Calculated properties

With HSE06 at r²SCAN's lattice, we obtain for Li on the In site in zincblende indium(III) phosphide (defect charge -2, local symmetry Td) a mean bond length d_Li–P from the defect Li to its 4 nearest P atoms (64-atom host supercell, 1×1×1 k-mesh) of 2.454 Å.